Compound & Space group & Theory & Remark & Highest-frequency Γ mode without LO–TO splitting [cm^-1] \\
\hline
Ba4Ca2Si6O12C3N8 & P-1, #2 & PBE0 & without LO-TO splitting & 2118 \\
Rb3As9P2 & Pbcn, #60 & r²SCAN+rVV10 & without LO-TO splitting & 324 \\
CaGe3Se4 & P1 & B3LYP & without LO-TO splitting & 199 \\
Zn4HgSi5As10 & P1, #1 & r²SCANh & without LO-TO splitting & 415 \\